Calculated properties

| Formula | Symmetry | Case | Theory | Result |
|---|---|---|---|---|
| CaLaSi | I4/mmm, no. 139 | - | r2SCAN | calculated band gap 0.0 eV |
| Cs2InCrCl6 | Fm-3m | - | r2SCAN+U+rVV10 | calculated minimum direct band gap 1.08 eV |
| NaZnSb | P6_3/mmc, no. 194 | element: Na | r2SCAN, harmonic | one-dimensional root-mean-square displacement of sodium at 298 K from r2SCAN 0.181 Å |
| Nb2MoB4 | Immm, no. 71 | - | r2SCAN | cell volume per atom 10 Å3/atom |
| Cs2AuInI6 | I4/mmm, no. 139 | - | r2SCAN+rVV10 | net magnetic moment μ 0.0 Bohr magnetons per atom |
| Cr2SeS2 | C2/c | - | r2SCAN | cell volume per atom 18 Å3/atom |
| Ra2MnSiO6 | P21 | - | r2SCAN+U | E_f -2.8 eV atom⁻¹ |
| TlLaOSe | R-3m, no. 166 | - | r2SCAN | calculated band gap 2.0 eV |